crystal; space group; case; theory; result
ordered PtSe1.5Te0.5; -; neutral Te antisite on the Se site (Te_{Se}) (site 3 of 3) in a sheet, 24-atom cell, from the pure elements; rVV10; formation enthalpy 0.0 eV
In4AlAs3Sb2; R3m; (11-20) surface, 6.5 Å film; DFT-PBEsol; surface energy per unit area 0.5 J m-2